First-principles data

ruthenium (space group P63/mmc), exchange of a solute In atom with a neighboring Ru vacancy, 2.64 Å jump with fractional vector 0.33, 0.67, 0.5; GGA-PBEsol (remark: not checked against measurements); energy barrier 0.91 eV